{"formula": "rhombohedral CoF8Na5", "sg": "R-3m", "xc": "PBE+U", "formation enthalpy [eV/atom]": -2.76}
{"formula": "hexagonal MoReS2Te2", "sg": "P-6m2", "xc": "DFT (LDA)", "atomic volume [Å^3/atom]": 19.7}
{"formula": "TaNbC", "sg": "P3m1", "xc": "DFT-PBEsol", "lattice parameter along the a axis [Å]": 3.103, "c lattice constant [Å]": 4.936, "mass per unit volume [g/cc]": 11.54, "mean NN distance [Å]": 2.178, "shortest center-to-vertex distance in the Ta coordination polyhedron [Å]": 2.176, "maximum first-shell bond length around tantalum [Å]": 2.176}
{"formula": "LaYO3", "sg": "P3m1", "xc": "SevenNet-l3i5 (machine-learned potential)", "atomic volume [Å^3/atom]": 15.3}
{"formula": "orthorhombic MoSe8Sn2W", "sg": "Imm2", "case": "ε_[001] = +2.4%, uniaxial", "xc": "r2SCAN+rVV10", "atomic volume [Å^3/atom]": 23.4}
{"formula": "monoclinic Al3N8Sc3Y2", "sg": "Cm", "case": "(010)-plane biaxial strain: -1.6%", "xc": "DFT-r2SCAN", "atomic volume [Å^3/atom]": 11.2}
{"formula": "orthorhombic O5STi", "sg": "Pnma", "case": "+3% shear deformation between [100] and [001]", "xc": "PET-OMAD-S+D3(BJ) (machine-learned potential)", "energy relative to the unstrained structure [meV per atom]": 0.123, "τ [GPa]": 0.681}
{"formula": "antifluorite dirubidium telluride", "xc": "DFT-PBE", "remark": "without LO-TO splitting", "ω_max(Γ) [cm-1]": 78}
{"formula": "BaFe2S3", "sg": "Cmcm", "xc": "revPBE", "remark": "doubtful", "average DOS within approximately ±0.4 eV of the Fermi level [states/eV per atom]": 0.668}
{"formula": "anti-CdI2-type ditantalum carbide", "case": "(0001)-plane biaxial strain: -1.2%", "xc": "DFT-PBEsol", "DOS(E_F) [states/eV per atom]": 0.238, "energy relative to the unstrained structure [meV per atom]": 7.442, "average in-plane normal stress (+ tensile, − compressive) [GPa]": -7.247}
{"formula": "tetragonal LaMgO4Y", "sg": "I4mm", "case": "constrained to the MgLaScO4 lattice", "xc": "DFT-PBEsol", "CBM effective mass [m_0]": 0.52}
{"formula": "L12 Fe3Ga", "xc": "WC", "average DOS within approximately ±0.2 eV of the Fermi level [states/eV per atom]": 0.543, "avg. Fermi velocity v_F [10⁵ m/s]": 2.626, "spin polarization near the Fermi level [%]": -1.38, "highest spin moment of any atom [μB]": 2.323, "measured": "Fe3Ga (Fm-3m): ordered moment = 2.18 μB (for Fe, 298 K, site D)"}